{"formula": "Li2CaF4 (lithium calcium fluoride)", "sg": "I422", "xc": "r²SCAN+rVV10", "magnetic moment [Bohr magnetons per atom]": 0.00}